When the etch step (*Ge)(*GeH)(*Si)SiH + H2O(g) + H2O(g) → (*Ge)(*GeH)(*Si)Si(OH) + H2(g) + H2O(g) (H2O replacing H, with a second H2O as the proton's relay) on Si0.5Ge0.5(100)-(2×1), with one H on each dimer atom (at a site where one Si atom starts bonded to H at 1.49, Si at 2.36, Ge at 2.40, Ge at 2.45 Å, 1.22 nm² cell) is calculated with transition-state theory on HSE06-D3(BJ)//r²SCAN+rVV10 (remark: r2SCAN+rVV10 missed its lab check on barriers; one random arrangement of the alloy), the lg(k/s⁻¹) at 25 °C, reactant already adsorbed is -7.9, the lg(k/s⁻¹) at 250 °C, reactant already adsorbed is -0.2 and the lg(k/s⁻¹) at 600 °C, reactant already adsorbed is 3.7.

When the reaction O-InMe2* + O3 → O-InMe(CH2-OOOH)* (oxidant's insertion; following O-H* + InMe3 → O-InMe2* + CH4; the grafted In is bonded to one O and one OH of the surface) on α-cristobalite SiO2(101) with 4.9 single silanols per nm² (1.63 nm² cell) is calculated with transition-state theory on ωB97M-V//r²SCAN+rVV10 (remark: not checked against measurements; an electron probably moves on adsorption; one determinant describes ozone poorly; the surface has already gained unpaired spins), the common logarithm of the rate constant in s⁻¹ for the adsorbed reactant to cross the barrier at 100 °C is -0.5, the common logarithm of the rate constant in s⁻¹ for the adsorbed reactant to cross the barrier at 200 °C is 2.4, the common logarithm of the rate constant in s⁻¹ for the adsorbed reactant to cross the barrier at 300 °C is 4.2 and the common logarithm of the rate constant in s⁻¹ for the adsorbed reactant to cross the barrier at 400 °C is 5.5.

When the reaction P(SiH3)3(g) + Cl* → P(SiH3)2* + SiH3Cl(g) (exchange with a surface group; the two bonds swap partners) at a surface Si atom on Cl-covered Si(111) (1.15 nm² cell) is calculated with transition-state theory on HSE06-D3(BJ)//r²SCAN+rVV10 with a CCSD(T) cluster correction (remark: not checked against measurements), the lg(k/s⁻¹) for passage over the barrier from the adsorbed state at 800 °C is -6.3 and the lg(k/s⁻¹) for passage over the barrier from the adsorbed state at 1000 °C is -4.0.